DFT results

CsRbSrS2O8 [R3m] | r2SCAN+D3(BJ) | formation energy from the elements -2.27 eV/atom